cluster of 3 Au atoms on α-cristobalite SiO2(101) with 4.9 surface F per nm², most favorable adsorption geometry found, cluster unreacted with the surface by PBEsol (remark: the same calculation in r2SCAN+rVV10 missed its lab check) => cluster binding energy per atom vs. separated adatoms on the surface (positive = bound) 1.38 eV, adatom detachment energy (one atom, final state an isolated adatom) 1.38 eV, excess energy per atom relative to the bulk metal 2.24 eV, per-atom atomization energy of the supported cluster, to free atoms and the bare surface 1.49 eV
conversion of surface-bound N(CH3)2 and CH3OH into surface-bound HN(CH3)2 and CH3O on Mo(111) by r2SCAN+rVV10//rev-vdW-DF2 (remark: the same calculation in rev-vdW-DF2 missed its lab check) => activation energy Ea (reference: reactants adsorbed separately) 0.40 eV
amorphous InGaZnO4 (cooled at 270 K/ps), In atom (with a share of the trapped electrons; neighbours O at 2.09, 2.16, 2.18 and 2.19 Å; nearest metal Ga at 2.88 Å; 1.9 Å from the defect) at an O vacancy (charge 0; the missing O was bonded to 2 In, 1 Ga and 1 Zn; nearest metals Ga at 1.6 Å, In at 1.9 Å, Zn at 2.0 Å, In at 2.3 Å and In at 3.6 Å) by r²SCAN (remark: such values missed their lab check, which had only other elements; a learned potential made the glass) => nuclear quadrupole interaction constant C_Q(¹¹⁵In) 138 MHz, asymmetry parameter η of the electric field gradient tensor 0.78
β-Si3N4, Au_i, net spin moment: 1 μB for charge -2, 0 μB for charge -3 by DD-r2SCAN (remark: one charge is never the lowest (negative U); such values missed their lab check) => emission bandwidth at 0 K for hole capture by a center of charge -3 0.65 eV
monoclinic HfO2 in P21/c, In_Hf–S_O pair, charge +3, at a 4-fold site of O, C1 symmetry, local vibrational mode: the highest of 2, mainly a stretch of O-S by r²SCAN (remark: its lab check passed, but had no case like this; may lie within the host's longitudinal optical band) => harmonic frequency shift Δω for ³⁴S relative to ³²S at the defect's sulfur site -6.7 cm⁻¹, change in harmonic vibrational frequency on ¹⁸O labelling of one ¹⁶O lying 1.59 Å from the S of the defect -22.7 cm⁻¹
Zn at the (11-23)[1-100] symmetric tilt grain boundary in hcp Ru, one solute atom per 0.83 nm² by r²SCAN (remark: only its sign was checked against measurements; the host has moments that may be an artifact) => Δ(2γ_int) per solute atom in the Rice-Wang model, solute at its most stable site on either fracture surface (negative = embrittling) -0.98 eV, change in the Griffith work of interfacial separation due to the solute (most stable site on either fracture surface) -0.19 J/m^2
Al(NMe2)3 adsorbed on Si(100)-(2×1), with one H on each dimer atom, coverage 0.85 per nm², reacted: AlC6H19N3 (with H from the surface, on Si) by r2SCAN+rVV10 (remark: not checked against measurements; counts from the monomer, though the vapour can be largely dimers; other products may be lower) => reactive adsorption energy relative to the gas-phase molecule (negative = exothermic) -1.45 eV
the gas-phase ion-pair formation e⁻ + Mo(CO)(CNMe) → Mo(CO)⁺ + CNMe⁻ (as loosely held pieces) + e⁻, CNMe: methyl isocyanide by ωB97M-V//ωB97X-D3(BJ) (remark: not checked against measurements; a ground state's spin is unsure) => thermochemical threshold Eth(0 K) 7.92 eV